SevenNet-0 (machine-learned potential) gives Ti substituting for Hf (site 1 of 2) in Hf4C2SbAs [P-6m2] (1 in 16) a substitution energy of 0.2 eV. r2SCAN+D3(BJ) gives the neutral V_I defect in AsIRa2 [R-3m, #166] (simulation box of 28 atoms) a total spin moment ms of the cell of 1 Bohr magnetons and a max. atomic spin moment ms of 0.017 Bohr magnetons. PBEsol gives Co7Ge8Ir [R3, #146] a volume per atom of 12 Å³ per atom. r2SCAN+SOC predicts that the Ge_Pt defect (site 1 of 2) in D0c AlPt3 (1 of 24 replaced) has a density of electronic states g(E) within roughly 0.4 eV on either side of the Fermi level of 0.427 states/eV per atom. r2SCAN+rVV10 gives the Re_Mo defect in AlMoV2 [P4_2/mmc, #131] (1 of 8 replaced) a substitution energy of -0.6 eV. HSE06 predicts that the CaCu2GeSe4(100) surface [I-42m, #121] (15.2 Å thin film) has a calculated Eg^dir of 1.884 eV. rev-vdW-DF2 gives Sb8Te3 [C2/m] a density of electronic states g(E) within roughly 0.4 eV on either side of the Fermi level of 0.199 states/eV per atom. PBEsol gives the Ni4O5Zn(100) surface [C2/m, #12] (12.8 Å thin film) (remark: not the ground state; doubtful) a surface energy σ of 0.3 J/m². sX-LDA predicts that Cl2IRbSn [P-1, #2] (remark: doubtful) has a CBM effective mass of 0.29 m₀. r2SCAN+D3(BJ)-ATM predicts that the Mo_Si defect in magnesium orthosilicate [Cmc2_1, #36] (1 of 6 replaced) has a substitution energy of 3.5 eV. vdW-DF3-opt2 predicts that the N_O defect in anti-CdI2-type dititanium oxide (1 of 9 replaced) has a density of electronic states g(E) within roughly 0.4 eV on either side of the Fermi level of 0.452 states/eV per atom. r²SCAN predicts that the (001) surface of V7W2Mo2 [C2/m] (11.4 Å film) has an E_vac − EF of 4.2 eV. PET-OMat-S (machine-learned potential) predicts that Cu2In2S3Se [C2, #5] has a volume per atom of 23 Å³ per atom. SCAN+rVV10 predicts that the neutral V_Ir defect (12-fold site) in Ge3Ir6SiY [P-6m2, #187] (simulation box of 33 atoms) has a density of electronic states g(E) within roughly 0.4 eV on either side of the Fermi level of 0.331 states/eV per atom. PBEsol predicts that SrPd2Bi2 [P-1] has a density of electronic states g(E) within roughly 0.4 eV on either side of the Fermi level of 0.468 states/eV per atom. PBE0 predicts that a neutral S vacancy in PdPt3S4 [P42/m] (32-atom cell) has a calculated widest gap in the density of states around EF of 1.333 eV and a calculated gap between the highest occupied and lowest unoccupied levels of 1.333 eV. r²SCAN predicts that Ba2Se4V [P2_1/m, #11] has a formation energy from the elements of -1.7 eV atom⁻¹. PBEsol predicts that CCrGaNb [P6_3mc, #186] has a volume per atom of 13 Å³ per atom. OFR2 gives the neutral V_W defect (next to 1 Nb and 7 Ta) in NbTa5W6 [Immm, #71] (24-atom simulation cell, with respect to the elemental phases) (remark: doubtful: it includes the strain energy of another functional's geometry) a defect formation energy of 3.3 eV. r2SCAN+SOC gives the (110) surface of Nb5W3 [P4/mmm] (11.4 Å film) an E_vac − EF of 4.6 eV. r²SCAN gives the Al_Sn defect (4-fold site) in AgPt2Sn4 [R-3m, #166] (1 of 16 replaced) a density of electronic states g(E) within roughly 0.4 eV on either side of the Fermi level of 0.339 states/eV per atom. PET-MAD-S 1.6 (machine-learned potential) gives the HfPtZn(100) surface [Cmcm, #63] (6.5 Å thin film) a surface energy σ of 2.0 J/m². r²SCAN predicts that the neutral Te_Se defect (site 2 of 5) in ordered CdSe0.875Te0.125 [Pm, #6] (32-atom simulation cell, with respect to the elemental phases) has a defect formation energy of 0.4 eV. HSE12s gives the AsSeY(010) surface [Pnma, #62] (7.7 Å thin film) a calculated band gap of 0.6 eV.